Calculated properties

r2SCAN on HSE06 geometries predicts that Ca on Hf's site next to N on O's site in monoclinic HfO2 in P21/c (charge -2, spin 1/2, on the O site with 4 Hf at a mean 2.20 Å, about C1 symmetry, nucleus: O with 4 Hf at 2.11 to 2.30 Å, 2.6 Å from the atom with the most spin) (remark: the sign means little, as η is near 1) has a quadrupolar coupling constant χ of oxygen-17 of -0.79 MHz.

r2SCAN meta-GGA predicts that an O atom (bonded to 4 In; 3.21 Å from the defect) at an O vacancy holding two H (charge +2; as one H on metal and a hydroxyl; the missing O was bonded to 4 In; nearest metals In at 2.2 Å, In at 2.2 Å, In at 2.2 Å, In at 2.7 Å and In at 3.8 Å) in In-Ga-O in the amorphous phase (In:Ga at. ratio 3:1) (remark: not checked against measurements; a learned potential made the glass; without the cell's charged background, about 0.2 eV higher per unit of positive charge; with the core hole its sign may differ) has an initial-state O 1s binding energy relative to the average for oxygen in the defect-free film of 0.04 eV and an O 1s binding energy shift in the initial-state approximation, relative to the same atom without the defect of 0.12 eV.

LAK on r2SCAN geometries gives an In atom (bonded to 4 O; to 6 O without the defect; 2.73 Å from the defect) at an O vacancy (charge +2; the missing O was bonded to 4 In; nearest metals In at 2.2 Å, In at 2.4 Å, In at 2.6 Å, In at 2.7 Å and In at 3.5 Å) in In-Ga-O in the amorphous phase (In:Ga at. ratio 2:1) (remark: such values missed their lab check, which had only other elements; a learned potential made the glass; the sign means little, as η is near 1) a ¹¹⁵In NQCC (C_Q) of 405 MHz.

PBEsol ΔSCF on r2SCAN+rVV10 geometries predicts that a surface Zn atom (bonded to 3 O, and to C of the adsorbate; 0.3 Å above the adsorbate-free surface's top heavy atom) beside the adsorbed product of the step GaMe3 → GaMe2* + Me* on clean wurtzite ZnO(10-10) (coverage = 0.75/nm2) (remark: its lab check passed, but had no case like this; the product may have lower forms) has a Zn 2p3/2 BE shift from the substrate signal of -0.19 eV.

r2SCAN meta-GGA predicts that Ni substituting for W at the coincidence interface of tetragonal WSi2(110) with Ti-terminated TiN(111) (most stable site, one solute atom per 0.71 nm², matched at 4:9 surface cells, rotated by 0.2°, TiN strained by 1.2% and 0.4%) (remark: an idealized interface, with no sites tried inside the TiN) has a nearest Si neighbor distance of the Ni solute of 2.28 Å, a nearest Ti neighbor distance of the Ni solute of 2.61 Å, a nearest W neighbor distance of the Ni solute of 2.94 Å, a Bader charge of solute Ni of -0.66 e, a μ_Hirshfeld(Ni solute) of 0.00 μ_B and a Voronoi volume of the Ni solute of 12.7 Å^3.

PBEsol on HSE06 geometries predicts that a Mn-on-Ge substitution in rutile germanium dioxide in P42/mnm (charge 0, spin 3/2, about D2h symmetry, nucleus: Ge with 6 O at 1.87 to 1.91 Å, 3.43 Å from the atom with the most spin, mean of 4 alike) has an e²qQ/h of ⁷³Ge of 16.0 MHz and a local spin population from Voronoi analysis of 0.002 electrons.

binary-encounter-Bethe (BEB) theory on G0W0 levels//ωB97X-D3(BJ) predicts that gaseous HfCp2Me (name: bis(cyclopentadienyl)(methyl)hafnium) (remark: not checked against measurements) has an electron-impact total ionization cross section (TICS) at 8 eV of 0.745 Å², an electron-impact total ionization cross section (TICS) at 10 eV of 2.12 Å², an electron-impact total ionization cross section (TICS) at 12 eV of 4.26 Å², an electron-impact total ionization cross section (TICS) at 15 eV of 8.29 Å², an electron-impact total ionization cross section (TICS) at 20 eV of 15.4 Å² and an electron-impact total ionization cross section (TICS) at 30 eV of 25.3 Å².

transition-state theory on HSE06-D3(BJ)//r2SCAN+rVV10 gives the etch step (*Ge)(*GeH)2Ge• + CH3F(g) → (*Ge)(*GeH)2GeF + CH3(g) (the dangling bond taking F from CH3F) on H-covered Ge(110) with one adatom bound to each topmost Ge (lateral cell size: 1.36 nm²) (remark: this method missed its lab check on barriers; semilocal DFT tends to lower or remove radicals' barriers) a log10 of the rate of passage through the TS in s⁻¹ per free site from the gas-phase reactant at 1 Torr and 25 °C of -13.6, a log10 of the rate of passage through the TS in s⁻¹ per free site from the gas-phase reactant at 1 Torr and 250 °C of -6.1, a log10 of the rate of passage through the TS in s⁻¹ per free site from the gas-phase reactant at 1 Torr and 600 °C of -1.8, a log base 10 of the per-second reaction rate constant of the adsorbed species at 25 °C of -6.9 and a log base 10 of the per-second reaction rate constant of the adsorbed species at 250 °C of 1.4.